| Compound | Symmetry | Functional | Remark | Heat of formation [eV atom⁻¹] |
|---|---|---|---|---|
| K2Te5 | C2/m | PBEsol | - | -0.50 |
| KCaBiI6 | P312 | PBEsol+D3 | doubtful: it includes the strain energy of another functional's geometry | -1.37 |
| Pb2Zn3S2Te3 | R3m | r2SCAN | - | -0.50 |
| YLuInF7 | Amm2 | r2SCAN+rVV10 | - | -3.89 |
| diphosphorus triselenide | P-3m1 | r2SCAN+D3(BJ) | - | 0.09 |
| MgLu3O | Pmmm | HSE06 | - | -1.10 |
| HfTaB4 | Immm | BEEF-vdW | - | -0.85 |
| ordered SnS0.25Se0.25Te0.5 | Pm | r2SCAN | doubtful: it includes the strain energy of another functional's geometry | -0.34 |
| Y3MoO6 | R-3 | r2SCAN | - | -3.34 |
| HfZrGe2O8 | I-4m2 | LDA | doubtful: it includes the strain energy of another functional's geometry | -2.98 |
| NbW2RuN4 | P3m1 | r2SCAN | - | -0.36 |
| Fe6Co2NiPd3 | C2/m | PET-OMat-S (machine-learned potential) | - | 0.02 |
| Sc2SbAs | R-3m | LDA | - | -1.23 |
| Cs3Ag3P2 | R-3m | LDA | - | -0.35 |
| Rb2ThAu2S4 | C2/m | MACE-MPA-0+D3(BJ) (machine-learned potential) | - | -1.17 |
| AgCuAl2S4 | I-42m | PET-OMAD-S (machine-learned potential) | - | -0.77 |
| CaGa2O4 | Fd-3m | vdW-DF-C09 | - | -2.40 |
| TaNbVN3 | P-6 | r2SCAN | - | -1.25 |
| YIn4As5 | I-4m2 | optB86b-vdW | doubtful: it includes the strain energy of another functional's geometry | -0.31 |
| Hf2ZrSSe5 | P3m1 | LDA | doubtful: it includes the strain energy of another functional's geometry | -1.39 |
| NaRb2TlI6 | R-3 | PBEsol | - | -1.11 |
| KAgCdS2 | P2/c | optB88-vdW | - | -0.89 |
| PtZr2S3Se3 | P3m1 | PET-OMat-S (machine-learned potential) | doubtful: it includes the strain energy of another functional's geometry | -1.08 |
| SrPt2ZnGa | I-4m2 | HSE06 | doubtful: it includes the strain energy of another functional's geometry | -0.83 |
| Sr2TeH2 | I4/mmm | PET-MAD-S 1.6 (machine-learned potential) | - | -1.22 |
| TaAsSe | Pbcm | SevenNet-0 (machine-learned potential) | - | -0.50 |
| Ag2HgHfSTe3 | Cm | PET-OMAD-S (machine-learned potential) | - | -0.29 |
| CaRh3SiGe | P-6m2 | HSE06 | - | -0.99 |
| ordered Cd0.2Hg0.8Te | I-4 | PBEsol | - | -0.19 |
| RbKO6 | C2/m | LDA | doubtful: it includes the strain energy of another functional's geometry | -0.92 |
| magnesium indium sulfide | I-4 | r2SCAN+D3(BJ) | doubtful: it includes the strain energy of another functional's geometry | -1.07 |
| Pb3STe2 | P-3m1 | r2SCAN | - | -0.55 |